Simulation summary

We ran r2SCAN molecular dynamics on one impact of a neutral 50 eV Ar atom on adsorbate-free W(110) (incident axis tilted 55° from the surface normal, two top-layer W atoms 1.28 and 1.59 Å off axis, slab T = 0 K) (remark: one trajectory, not a mean) and found that its largest depth attained by Ar along the inward normal from the uppermost host atom (negative above it) is -1.47 Å, its distance of closest approach between the projectile and any W atom is 1.63 Å and its max. recoil energy (target W atoms) is 3.98 eV.
We ran rev-vdW-DF2 on the reaction SiH3Cl* → SiH2Cl* + H* on Si-terminated CoSi2(111) precovered with 2.7 Me-amd per nm² (1.49 nm² cell, Me-amd: N,N'-dimethylacetamidinate) (remark: this method missed its lab check on clean surfaces' barriers; the layer has a lower arrangement that the search missed; the clean surface's cell may differ in width; DFT didn't follow the whole path; the clean surface's value is doubtful; it binds differently on the clean surface) and found that its ΔE_TS relative to the clean surface (gas-phase reference for both) is -0.30 eV.
When the etch step (*Si)(*SiH)2Si• + Cl2(g) → (*Si)(*SiH)2SiCl + Cl(g) (the dangling bond taking Cl from Cl2) on Si(110):H (1 H per top Si) (supercell cross-section 1.25 nm²) is calculated with rev-vdW-DF2//r2SCAN+rVV10 (remark: not checked against measurements; without the halogen atom's spin-orbit coupling), the adsorption energy E_ads before reaction (negative = exothermic) is -0.30 eV.
When one adsorbed Si atom on an Al(110) substrate is calculated with transition-state theory on PBEsol with r2SCAN+rVV10's prefactor (remark: the same calculation in r2SCAN+rVV10 missed its lab check on barriers; the prefactor is assumed, and may be tenfold off), the adatom-surface atom exchange rate per path at 25 °C is 0.035 s⁻¹, the adatom-surface atom exchange rate per path at 100 °C is 24 s⁻¹, the adatom-surface atom exchange rate per path at 250 °C is 40000 s⁻¹ and the adatom-surface atom exchange rate per path at 400 °C is 2.4e+06 s⁻¹.
We ran r²SCAN on an In atom (bonded to 6 O; 2.88 Å from the defect) at interstitial H (charge -1; as H on metal; nearest metals In at 1.7 Å, Ga at 2.4 Å, Ga at 2.9 Å, In at 2.9 Å and In at 3.2 Å) in amorphous In-Ga-Zn oxide (In:Ga:Zn = 3:1:1) (remark: not checked against measurements; a learned potential made the glass; usually not the lowest form at this charge; without the cell's charged background, about 0.2 eV higher per unit of positive charge; with the core hole its sign may differ) and found that its initial-state indium 1s core-electron binding energy minus its mean value in the film without defects is 0.02 eV and its initial-state ΔBE(In 1s) vs. the same atom without the defect is 0.21 eV.
When the band of the antisymmetric deformation of CH3 bonded to S (2 modes per cell) at the reacting site after the step OH* + MeSO3H → O3SMe* + H2O on hydroxylated (-111) surface of monoclinic HfO2 with 2.3 terminal OH/nm² and 2.3 bridging OH/nm² (supercell cross-section 1.3 nm²) is calculated with GGA-PBEsol (remark: not checked against measurements; the product may have lower forms), the surface-normal component of the infrared intensity per cell is 1.5 km/mol.
When the band of the O-H stretch of weakly hydrogen-bonded OH bonded to Si (one mode per cell) at the reacting site after the step O-H* + Hf(NMe2)4 → O-Hf(NMe2)3* + HNMe2 on 4H-SiC(0001), with one OH on each top Si atom (1.0 nm² cell) is calculated with rev-vdW-DF2 (remark: an idealized termination; the product may have lower forms), the mean length of the bonds involved in the stretch is 0.979 Å.
We ran r²SCAN on ZrO2 (P21/c) (baddeleyite structure, axes a < b < c, β = 99°, in shear on (110) along [00-1], other stresses relaxed) and found that its G (small strain) is 80 GPa.
When a suspended (112)-oriented film, 1.81 nm in thickness, of niobium arsenide (I4_1md) (asymmetric slab of 16 atomic layers, Nb-terminated top surface) is calculated with PBEsol on rescaled r2SCAN geometries (remark: not checked against measurements), the energy ΔE above the bulk crystalline phase (T = 0 K) is 0.247 eV/atom and the effective surface energy γ_eff at 0 K (excess energy per nominal area) is 2.05 J/m².
We ran r2SCAN with HSE06 band edges on a substitutional Ir impurity at the Ga site in Ga7AlAs8 (F-43m) (atomically ordered alloy, substitution at the 4a Wyckoff site, 4 neighbouring As atoms, average site–As distance 2.46 Å) (remark: spin-orbit coupling matters here, and is left out; less sure for a partly filled d or f shell) and found that its (0/+) level relative to the valence band maximum is 0.71 eV, its (0/+) level's depth below the conduction band minimum is 0.78 eV, its (−/0) level relative to the valence band maximum is 0.96 eV and its (−/0) level's depth below the conduction band minimum is 0.53 eV.
When F trapped at a vacancy of C in Ti2AlC (P63/mmc) (F next to 6 Ti, including the vacancy's formation, F taken from F2 gas, removed C referred to the pure element) is calculated with r2SCAN+rVV10 on rescaled r2SCAN geometries (remark: not checked against measurements), the E_sol (no ZPE) is -1.37 eV and the ZPE-corrected solution energy (ZPE from r2SCAN) is -1.35 eV.
We ran r2SCAN+rVV10 on rescaled rev-vdW-DF2 geometries on Hf in place of one Al atom in the top plane of the Al/Ru-terminated RuAl(110) surface (remark: the same calculation in rev-vdW-DF2 missed its lab check on pure metals; the slab may have a lower magnetic state) and found that its reaction energy ΔE for host + Hf(s) → Hf-substituted host + Al(s) is -0.53 eV and its solute segregation energy (zero at the corresponding site 4.2 Å deep, negative where this site is more stable) is -0.13 eV.
When RP-structured Ca5Sn4O13 (Cmc21, zero stress, ideal RP cell axes, a ≤ b) is calculated with LDA (remark: the same calculation in r2SCAN+rVV10 missed its lab check), the soft-mode frequency (E ∥ a) is 189 cm-1, the frequency of the soft mode polarized along b is 189 cm-1, the polar soft-mode frequency ω_SM along c is 106 cm-1, the soft-mode share of the a-axis lattice permittivity is 0.14, the soft-mode fraction of the ionic dielectric constant along b is 0.14 and the ratio of the soft-mode dielectric strength to the ionic permittivity along c is 0.20.
We ran rev-vdW-DF2 on atomic H on Ni–Si-terminated NiSi(111) in the presence of 2.6 adsorbed PF3 per nm² (cell cross-section 1.16 nm^2) (remark: this method missed its lab check on clean surfaces) and found that its E_f [reference species: H2(g)] is -0.75 eV and its weakening of adsorption relative to the clean surface (positive if weaker) is -0.14 eV.
We ran r2SCAN on HSE06 geometries on a complex of a substitutional Ge impurity at the Al site and a substitutional F impurity at the O site in alpha-alumina (R-3c) (charge +1, spin 1/2, about C1 symmetry, nucleus: F with 3 Al at 1.82 to 2.12 Å, part of the defect, 2.3 Å from the atom with the most spin) (remark: this charge is never the stable one) and found that its Voronoi spin population of the atom is 0.093 electrons.
When CH3 on C6H6/Mo(110) at a precoverage of 1.7 C6H6/nm² (cell cross-section 1.75 nm^2) is calculated with r2SCAN+rVV10//rev-vdW-DF2 (remark: the same calculation in rev-vdW-DF2 missed its lab check on clean surfaces; the clean surface's cell may differ in width), the weakening of adsorption relative to the clean surface (positive if weaker) is 0.08 eV.
When CdS:Cl (wurtzite, P63mc) with Cl_S on 6.25% of the S sublattice, 1.2×10²¹ cm⁻³ (without spin-orbit coupling, r2SCAN+rVV10 cell size and shape kept as before doping, periodically spaced neutral dopants) is calculated with TASK on r2SCAN geometries (remark: the same calculation in HSE06 missed its lab check), the optical effective mass along the c axis (undoped host, rigid bands, same electron concentration) is 0.495 mₑ and the m_opt,⊥c (undoped host, RBA, matched electron concentration) is 0.549 mₑ.
When a complex of the O self-interstitial and a substitutional Sn impurity at the In site in IGZO (P2/m) (with an ordered cation distribution, In sublattice site surrounded by 6 O at 2.19 Å on average, net spin moment 1 μB when the charge is 0 and 0 μB when it is -1) is calculated with HISS (remark: one charge is never the lowest (negative U); it has rearranged away from the named sites; the pair isn't bound at some charges; this method missed its lab check), the (−/0) level relative to the valence band maximum is 2.67 eV and the (−/0) level's depth below the conduction band minimum is 1.37 eV.
When near-interfacial V_O defect with one Se atom added, a-SiO2 on a-InGaZnO4, model #2 (in the amorphous InGaZnO4, 0.5 Å away from interface 1) is calculated with r²SCAN (remark: one site in one model; a metastable level in HSE06; the glass itself may hold the carrier; the defect moves or rebonds away from this site; includes a wider rearrangement of the stack; the same calculation in HSE06 missed its lab check), the (+2/+1) charge transition level above the VBM of amorphous InGaZnO4 is 1.10 eV.
We ran rev-vdW-DF2 on the band of the Si-N stretch of N bonded to three Al and Si (mixed with the symmetric Al-N stretch of N bonded to three Al and Si; skeletal bend at Al bonded to four N; one mode per cell) at the reacting site after the step SiMe3(NMe2) → SiMe3* + NMe2* on pristine AlN(10-10) (supercell cross-section 0.9 nm²) (remark: not checked against measurements; the product may have lower forms) and found that its surface-normal component of the infrared intensity per cell is 37 km/mol.
When Si on Ga's site next to Ti on Ga's site in β-Ga2O3 (C2/m) (charge +1, spin 1/2, on the Ga site with 4 O at a mean 1.84 Å and the Ga site with 6 O at a mean 2.00 Å, about Cs symmetry, nucleus: O with 2 Ga at 1.85 Å and 1 Ti at 1.96 Å, 1.96 Å from the atom with the most spin) is calculated with HSE, the ¹⁷O A_iso is 4.08 MHz, the ¹⁷O dipolar hyperfine coupling T (A∥ = a_iso + 2T) is 0.54 MHz, the C_Q(¹⁷O) is 5.15 MHz, the η_EFG is 0.49, the Voronoi spin population of the atom is -0.004 electrons and the atomic s spin population ρ_s (PAW sphere) is -0.001 electrons.
When the SiBr2/HfSi(210) adsorption system (Si-terminated surface, crystal axes chosen so that b < c < a) is calculated with rev-vdW-DF2 (remark: some starts fell apart, so it may be short-lived), the change in zero-point energy upon adsorption is 0.02 eV, the q_Bader(ads) is -0.71 e, the ΔΦ (after minus before adsorption) at one adsorbate per 1.07 nm² is 0.13 eV and the highest harmonic vibrational frequency of the adsorbate is 308 cm-1.
We ran r2SCAN+rVV10 on an Al atom (in C2H6AlO; bonded to O and C, and to 2 O of the surface) of the adsorbed product of the step O-AlEt2* + H2O → O-AlEt(OH)* + C2H6 (earlier: AlEt3 monomer binds at O-H and loses Et as C2H6) on amorphous Ta2O5 with 4.7 OH groups/nm² (adsorbed at a surface density of 0.79 × 10¹⁴ per cm²) (remark: one small patch, and a learned potential made the glass; the surface is metastable, as it has a lower form; the product may have lower forms) and found that its d(Al–O) is 1.72 Å, its d(Al–C) is 1.96 Å, its minimum Al–O bond distance to the substrate is 1.79 Å, its longest Al–O(surf) bond length is 1.87 Å and its height along the surface normal, measured from the adsorbate-free slab's topmost heavy atom is -0.6 Å.
When the reaction GeH4(g) → GeH3* + H* (dissociative adsorption; GeH3 goes to the Ga atom and H to the Sb atom) at two bonded surface atoms (bare Ga and bare Sb) on clean GaSb(110) (1.58 nm² cell) is calculated with RPBE//r2SCAN+rVV10 (remark: not checked against measurements), the E_ads before reaction (negative = bound) is 0.12 eV, the overall reaction energy, from the separated reactants to the product is 0.51 eV and the reaction energy ΔE, separated reactants → product, at the most favorable site found is 0.01 eV.
We ran r2SCAN ΔSCF on an In atom (neighbours O at 2.08, 2.15, 2.24 and 2.31 Å; H at 1.76 Å; nearest metal Zn at 2.95 Å; 1.76 Å from the defect) at interstitial H (charge -1; as H on metal; nearest metals In at 1.8 Å, Zn at 2.5 Å, Zn at 2.6 Å, Zn at 2.7 Å and Zn at 3.2 Å) in a-In-Zn-O (cation ratio In:Zn = 1:3) (remark: not checked against measurements; a learned potential made the glass; usually not the lowest form at this charge; without the cell's charged background, about 0.2 eV higher per unit of positive charge) and found that its In 3d core-level binding energy shift relative to the In average in the defect-free film is -0.28 eV.
When the reaction Al* + 3 F* + SiH4(g) → Al vacancy + AlHF2(g) + SiH3F(g) at a top Al atom (originally bonded to 6 F) on 6-fold site of α-AlF3(01-12) (1.92 nm^2 surface supercell) is calculated with ωB97M-V//r2SCAN+rVV10 (remark: r2SCAN+rVV10 missed its lab check on which materials etch), the overall energy of reaction per atom etched is 5.93 eV.
When MoS2 (P63/mmc) (2H polytype, in shear on (10-10) along [-12-10], other stresses relaxed) is calculated with r2SCAN+rVV10, the true shear stress at a shear strain of 1.4% is 1.20 GPa, the true shear stress at a shear strain of 3.5% is 2.96 GPa, the true shear stress at a shear strain of 7% is 5.70 GPa, the true shear stress at a shear strain of 10.5% is 8.05 GPa and the true shear stress at a shear strain of 14% is 9.82 GPa.
We ran GGA-PBEsol on the band of the O-C stretch of CH3 bonded to O (mixed with the bend of OH bonded to Hf and Si; the lower in wavenumber of 2 such; one mode per cell) at the reacting site after the step O-Hf(OMe)3* + H2S → O-Hf(OMe)2(SH)* + MeOH (earlier: Hf(OMe)4 monomer binds at O-H and loses OMe as MeOH) on α-cristobalite SiO2(101) surface with 4.9 single silanol groups per nm² (supercell cross-section 1.6 nm²) (remark: not checked against measurements; the product may have lower forms) and found that its surface-normal component of the infrared intensity per cell is 8.4 km/mol.
We ran PBEsol ΔSCF on r2SCAN geometries on a complex of the H interstitial and a missing Se atom in sphalerite zinc selenide (charge +1, atom: Zn with 3 Se at 2.37 Å, 3.0 Å from the defect) (remark: such values missed their lab check, which had only other elements) and found that its change in zinc 2p binding energy from its perfect-crystal value is 0.83 eV.
When a Zn atom (bonded to 3 O; to 4 O without the defect; 1.99 Å from the defect) at an O vacancy (charge 0; the missing O was bonded to 1 In and 3 Zn; nearest metals In at 1.9 Å, Zn at 2.0 Å, Zn at 2.3 Å, Zn at 2.4 Å and In at 2.9 Å) in a-In-Zn-O (cation ratio In:Zn = 1:1) is calculated with r²SCAN (remark: not checked against measurements; a learned potential made the glass; it may ionize in a larger cell; with the core hole its sign may differ), the initial-state zinc 1s core-electron binding energy minus its mean value in the film without defects is 0.56 eV and the initial-state ΔBE(Zn 1s) vs. the same atom without the defect is 0.68 eV.
We ran HSE on a near-interface Ge vacancy in SiO2/Si0.75Ge0.25(110) (Si0.75Ge0.25 pseudomorphic to Si) (depth 2.6 Å in Si0.75Ge0.25 from interface 2, 4 Si nearest neighbours) (remark: one site in one model; includes a wider rearrangement of the stack; the defect moves or rebonds away from this site; not converged with the cell's size; this method missed its lab check) and found that its effective correlation energy U_eff at charge state -1 is 0.26 eV.
We ran transition-state theory on rev-vdW-DF2//r2SCAN+rVV10 on the etch step (*Ge)2(*GeH)Ge(OH) + H2O(g) + H2O(g) → (*Ge)(*GeH)Ge(OH)2 + *GeH + H2O(g) (H2O breaking the Ge-Ge back bond, with a second H2O as the proton's relay) on (OH + H)/Ge(100)-(2×1) (one pair on each dimer, every OH on the same side of the row) (at the Ge initially bonded to O at 1.80 Å and to Ge at 2.44, 2.45 and 2.52 Å, breaking its 2.45 Å bond, 1.28 nm² cell) (remark: r2SCAN+rVV10 missed its lab check on barriers) and found that its log10 of the rate constant in s⁻¹ for reaction from the adsorbed state at 25 °C is -17.4, its log10 of the rate constant in s⁻¹ for reaction from the adsorbed state at 250 °C is -5.0 and its log10 of the rate constant in s⁻¹ for reaction from the adsorbed state at 600 °C is 1.6.